Computed values

| Crystal | Symmetry | Method | Yb-5d N(E_F) per eV per Yb atom | Yb-4f N(E_F) per eV per Yb atom | Pt-5d N(E_F) per eV per Pt atom |
|---|---|---|---|---|---|
| monoclinic Pt₂Yb₅ | C2/c | r2SCAN meta-GGA | 0.40 | 0.65 | 0.13 |